compound  symmetry  case  theory  remark  magnetization M [Bohr magnetons per atom]
CrSO₄  C2/c  -  LC-ωPBE  -  0.67
Ti₂FeN  R3̄m  -  r2SCAN  -  0.32
FePd₂Se₂  Ibam  [010] axis strained uniaxially by -2.4%  r2SCAN  -  0.48
MnRh₂In  P4/mmm  under biaxial strain of -2% in the (001) plane  r2SCAN  -  1.15
CoNi5  Cmmm  -  PBEsol  -  0.80
Ta2VO6  P42/mnm  +1% biaxial strain in the (001) plane  PBEsol  not the ground state  0.32
HgMnSeTe  P3m1  -  HSE06  -  1.25
C₄H₁₂Br₄CuN₂  C2/c  pressure: 3 GPa  MS0  -  0.04
Fe₄GaAl₅  P4/mmm  magnetic moments reversed on every other (110) plane  PBEsol  -  0.00
Fe₇Pd₉  I4/mmm  under biaxial strain of +1% in the (110) plane  PBEsol  not the ground state  0.24
ErCoC  P42/mmc  -0.8% uniaxial strain along [100]  PBEsol  -  1.05
LiCoF4  Cmmm  -  HSE06  not the ground state  0.00
HfTa₂TiO₈  P2/m  -  PBEsol+SOC  -  0.12
Y₆IrO₁₂  R3̄  ε = +4.5% along [0001], all other strain components zero  r2SCAN  -  0.16
Sc₂ZrTiCo₄  P4/mmm  (100) biaxial strain, ε∥ = +3.6%, ε⊥ = 0  r2SCAN  doubtful  0.28
SmCoSn  P4/nmm  -  PBEsol  -  2.22
Cr₂Pd₃Pt₅  Pm  in the ferromagnetic phase  PBEsol  -  0.44
Mn2NiMg3  P4/mmm  -  vdW-DF-cx  -  1.06
CrFI₂  Immm  -  LDA  -  0.75
EuAgTeF  P4/nmm  -  PBEsol  -  1.75
Fe₂CoMn₃  P2/m  pressure: 12 GPa  PBEsol  -  0.00
Co₂PtNi  P4/mmm  -  OFR2  -  1.16
NiAg  Pmma  magnetic moments reversed on every other (010) plane  LDA  -  0.00
Ti₂FeCo₂  Immm  -  PBEsol  -  0.27
Co5Al  P-62m  at 2 GPa  r2SCAN  -  1.39
Co₅GaC₂  Immm  under biaxial strain of +0.5% in the (001) plane  r2SCAN  doubtful: it relaxed to a cell whose proportions differ from the given one's by over 8%  0.00
Cs₃CrO₈  I4̄2m  -  TM  -  0.08
FePd4Zn  P4/mmm  -  r2SCAN  not the ground state  0.00
Co2AuSn  P4/mmm  -1% biaxial strain in the (100) plane  LDA (VWN)  -  0.29
CoCu  Pm3̄m  -  optB88-vdW  -  0.72
Ir2Co7Ni  P3m1  at 20 GPa  LDA  -  1.00
Fe₃Co₂Al₃  R3m  pressure: 3 GPa  r2SCAN  doubtful  0.52